DFT results

crystal & space group & system & method & remark & result & measured \\
\hline
Pb3S2Br2 & C2/m & - & r2SCAN meta-GGA & - & volume per atom 33.2 Å3/atom & - \\
nickel lead hydride NiPbH6 & R-3m & biaxially strained by +1.2% in the (10-10) plane & HSE06+BSE & - & n_BSE(589 nm) 3.351 & - \\
HfMo3C2N2 & R-3m & - & DFT (PBEsol) & - & formation energy from the elements -0.37 eV/atom & - \\
strontium silver silicide Sr3Ag4Si2 & C2/m & - & DFT (PBEsol) & - & formation energy from the elements -0.31 eV/atom & - \\
pyrochlore Lu2V2O7 & Fd-3m & at 4 GPa & vdW-DF2 & - & net magnetization 0.18 μB per atom & Lu2V2O7 (pyrochlore, Fd-3m) at ambient pressure: saturation moment per atom 0.169 μB (4.2 K) \\
strontium nickelate (SrNiO3) & P63mc & - & DFT (PBEsol) & - & elastic constant C13 26.07 GPa; elastic constant C33 206.8 GPa; elastic constant C44 2.79 GPa; VRH Poisson's ratio 0.368 & - \\
cobalt germanide Co7Ge & Fm-3m & - & optB86b-vdW & doubtful: it includes the strain energy of another functional's geometry & formation energy from the elements -0.01 eV/atom & - \\
magnesium orthogermanate (Mg2GeO4) & Cmc21 & - & rigid-ion Morse (force field) & - & min. optical phonon freq. at Γ (imag. as negative) 58.05 1/cm & - \\
AgYIn2I6 & R3 & - & DFT (PBEsol) & - & theoretical Eg (direct) 1.418 eV & - \\
Nb-Pt compound Nb3Pt2 & P63/mmc & - & MS0 & - & theoretical band-gap energy 0.00 eV & - \\
Pb2Cd2S3Te & R3m & - & HSE06 hybrid DFT & - & theoretical band-gap energy 1.21 eV & - \\
monoclinic CaGe2O5 & - & under 12 GPa pressure & r2SCAN meta-GGA & - & longest Ca bond length in the first coordination shell 2.487 angstrom; change in cell volume -7.272 % & - \\
molybdenum tungsten sulfide MoW3S8 & Imm2 & ε_[100] = -1%, uniaxial & PET-OMat-S+D3(BJ) (machine-learned potential) & - & E_strain 1.201 meV/atom; uniaxial stress (tension positive) -2.218 GPa & - \\
La2Pd4Pt2Al & C2/m & +3.6% uniaxial strain along [001], other dimensions held & r2SCAN meta-GGA & doubtful & E_strain 12.27 meV/atom & - \\
silver lead molybdenum oxide Ag2PbMo2O8 & R-3m & - & r2SCAN meta-GGA & - & volume per atom 15.1 Å3/atom & - \\
indium gallium sulfide InGaS2 & P3m1 & at the lattice parameters of InGaSe2 & rev-vdW-DF2 & - & hole effective mass (harmonic mean over directions) 0.476 mₑ; GH 10.54 GPa; Young's modulus E in the Hill approximation 23.95 GPa; elastic constant C11 57.03 GPa; elastic constant C12 10.81 GPa & - \\
SrScPt2Ga2 & P-3m1 & - & r2SCAN meta-GGA & - & lattice parameter along the a axis 4.394 angstrom; c 7.413 angstrom; mass per unit volume 8.871 g/cc; average nearest-neighbor distance 2.741 angstrom & - \\
Si3H12AlN & R3m & - & mBJ & doubtful & hole effective mass (harmonic mean over directions) 4.081 mₑ & - \\
tin titanium platinum selenide SnTiPtSe6 & P-31c & - & vdW-DF & doubtful: it includes the strain energy of another functional's geometry & energy relative to the P312 ordering -1.194 meV/atom & - \\
WInOCl4 & C2/m & at the lattice parameters of WInOBr4 & OFR2 & doubtful: the average over energy may be far from the value at the Fermi level itself, and can even change the other way & mean density of states in a window of roughly ±0.2 eV centred on EF 0.834 states/eV per atom & - \\
CsKPdSe2 & Imm2 & - & MACE-MPA-0 (machine-learned potential) & - & min. optical phonon freq. at Γ (imag. as negative) 42.84 1/cm & - \\
Ta-Cu compound TaCu5 & P-62m & - & vdW-DF-cx & - & mean density of states in a window of roughly ±0.2 eV centred on EF 0.430 states/eV per atom & - \\
germanium dioxide (GeO2) & I41/amd & - & HSE06 hybrid DFT & doubtful: two programs disagree under PBEsol & ΔE relative to C2/m 18.93 meV/atom & - \\
Cd2WMoN4 & P-6m2 & - & PBEsol+DMFT & - & largest lasting magnetic moment of any d shell in the paramagnetic regime 0.044 μ_B; largest instantaneous d-shell magnetic moment 1.667 μ_B; quasiparticle mass enhancement 1/Z 1.024 & - \\
RuRhNiCo & Cmm2 & - & r2SCAN-L & - & net magnetization 0.86 μB per atom & - \\
RbAlSe2O8 & P-3m1 & under 16 GPa pressure & HSE06 hybrid DFT & - & theoretical Eg (direct) 5.671 eV & - \\
Cu3IrCd8 & Pm-3m & - & HISS & - & incompressibility 63 GPa & - \\
strontium silver tin sulfide SrAg2SnS4 & I222 & -2.4% strain along the [010] axis, no transverse cell relaxation & HSE06 hybrid DFT & - & theoretical band-gap energy 1.14 eV & - \\
Ni2AuCuIn2 & P3m1 & - & vdW-DF2 & doubtful: it includes the strain energy of another functional's geometry & formation energy from the elements 0.21 eV/atom & - \\
rubidium lead telluride Rb2Pb3Te5 & C2/m & at the lattice parameters of Rb2Ge3Te5 & N12 & doubtful: the gap is so narrow that the bands may be crossed or inverted & theoretical Eg (direct) 0.089 eV & - \\
Cr-Pt compound CrPt2 & I4/mmm & - & DFT-LDA & doubtful: it includes the strain energy of another functional's geometry & formation energy from the elements -0.25 eV/atom & - \\
arsenic pentoxide (As2O5) & P63/mmc & - & rev-vdW-DF2 & - & electron effective mass 0.47 mₑ & - \\